DFT results

* BaCu₂Ge₃O₉·H₂O [Cmcm]: HSE06 hybrid DFT high-frequency relative permittivity 3.34, n 1.83, double refraction 0.063, normal-incidence reflectance below the band gap 0.086, αel 22.0 Å³ per formula unit
* VBaSi₂O₇ [Cmcm]: HSE06 hybrid DFT high-frequency relative permittivity 2.97, n 1.72, double refraction 0.015, normal-incidence reflectance below the band gap 0.071, αel 13.8 Å³ per formula unit; vs observed: VBaSi2O7 (suzukiite): refractive index 1.739 (at 589 nm, single value)
* SnTiF₆ [Fm3̄m]: r2SCAN meta-GGA (remark: has imaginary modes) high-frequency relative permittivity 2.66, n 1.63, double refraction 0.000, normal-incidence reflectance below the band gap 0.058, αel 13.2 Å³ per formula unit, highest polar LO phonon frequency 662 cm^-1
* Al₂₂Mg₇O₄₀ [Cm]: r2SCAN meta-GGA high-frequency relative permittivity 2.95, lattice contribution to the static dielectric constant 5.46, n 1.72, double refraction 0.006, normal-incidence reflectance below the band gap 0.070, αel 60.7 Å³ per formula unit